We ran ωB97M-V/SMD//B3LYP-D4 on intermediate II of the aqueous-phase hydrolysis of Si–N in SiF3–NHSiH3 (silicon nitride cluster) (4 further explicit waters, in pure water, associative path; at this point: adduct) and found that its Wiberg bond index of the Si–N bond to the leaving group is 0.73, its IAO atomic charge at the Si centre is 1.96 e, its IAO-derived partial atomic charge on the N being displaced is -1.18 e and its Wiberg bond order (WBO) of the new silicon–oxygen bond is 0.68. We ran ωB97M-V/SMD//B3LYP-D4 on the third intermediate in the aqueous cleavage of the Si-N bond of SiF3-N(CH3)2 (a cluster model of SiCN) by HF (3 further explicit waters, etchant at 1 mol/L, associative path; at this point: adduct) and found that its Wiberg bond index of the Si–N bond to the leaving group is 0.43, its IAO atomic charge at the Si centre is 1.97 e, its IAO-derived partial atomic charge on the N being displaced is -0.48 e and its Wiberg bond order (WBO) of the new silicon–oxygen bond is 0.40. When the second intermediate minimum on the reaction path for Si–N bond rupture by H2O with NH3 assistance in the water-solvated SiN_x model cluster Si(NHSiH3)2(NH2)-NHSiH3 (3 further explicit waters, etchant at 1 mol/L, associative path; at this point: adduct) is calculated with ωB97M-V/SMD//B3LYP-D4, the Wiberg bond index of the Si–N bond to the leaving group is 0.70, the IAO atomic charge at the Si centre is 1.70 e, the IAO-derived partial atomic charge on the N being displaced is -1.15 e and the Wiberg bond order (WBO) of the new silicon–oxygen bond is 0.56. We ran ωB97M-V/SMD//B3LYP-D4 on the third transition state in the aqueous cleavage of the Si-N bond of Si(NHSiH3)2(OH)-NHSiH3 (a cluster model of silicon nitride) by F⁻ with NH4⁺ (3 further explicit waters, etchant at 1 mol/L, its parts already together, associative path; at this point: Si-N breaks) and found that its Wiberg bond index of the Si–N bond to the leaving group is 0.15, its IAO atomic charge at the Si centre is 1.84 e and its IAO-derived partial atomic charge on the N being displaced is -0.99 e. When the TS3 structure for aqueous F⁻ cleavage of the Si-N bond of the SiBN cluster model SiF3-NHBH2 (3 further explicit waters, etchant at 1 mol/L, associative path; at this point: Si-N breaks and 3 H transfers) is calculated with ωB97M-V/SMD//B3LYP-D4, the Wiberg bond index of the Si–N bond to the leaving group is 0.47, the IAO atomic charge at the Si centre is 1.95 e and the IAO-derived partial atomic charge on the N being displaced is -0.93 e. When the fourth transition state in the aqueous cleavage of the Si-N bond of Si(OSiH3)(NH2)2-NHSiH3 (a cluster model of silicon oxynitride) by HF2⁻ with NH4⁺ (3 further explicit waters, etchant at 1 mol/L, its parts already together, associative path; at this point: 2 H transfers) is calculated with ωB97M-V/SMD//B3LYP-D4, the Wiberg bond index of the Si–N bond to the leaving group is 0.45, the IAO atomic charge at the Si centre is 1.84 e and the IAO-derived partial atomic charge on the N being displaced is -0.94 e. When the intermediate in the aqueous cleavage of the Si-N bond of Si(NHSiH3)(OH)2-NHSiH3 (a cluster model of silicon nitride) by HF with H3PO4 (3 further explicit waters, etchant at 1 mol/L, its parts already together, associative path; at this point: adduct) is calculated with ωB97M-V/SMD//B3LYP-D4, the Wiberg bond index of the Si–N bond to the leaving group is 0.41, the IAO atomic charge at the Si centre is 1.84 e, the IAO-derived partial atomic charge on the N being displaced is -0.94 e and the Wiberg bond order (WBO) of the new silicon–fluorine bond is 0.50. When the second transition state (TS2) for breaking the Si-N bond of the Si3N4 model cluster SiF3-NHSiH3 with HF in water (6 further explicit waters, etchant at 1 mol/L, associative path; at this point: H transfer) is calculated with ωB97M-V/SMD//B3LYP-D4, the Wiberg bond index of the Si–N bond to the leaving group is 0.63, the IAO atomic charge at the Si centre is 2.03 e and the IAO-derived partial atomic charge on the N being displaced is -1.08 e. We ran ωB97M-V/SMD//B3LYP-D4 on the first intermediate of hydrolytic Si-N bond scission in SiF3-N(SiH3)2, a cluster representing silicon nitride, in water (1 further explicit water, in pure water, associative path; at this point: adduct) and found that its Wiberg bond index of the Si–N bond to the leaving group is 0.75, its IAO atomic charge at the Si centre is 1.99 e, its IAO-derived partial atomic charge on the N being displaced is -1.33 e and its Wiberg bond order (WBO) of the new silicon–oxygen bond is 0.53.